We ran optB88-vdW on TaNbC (P3m1) and found that its electronic density of states near the Fermi level (within about 0.4 eV) is 0.393 states/eV per atom.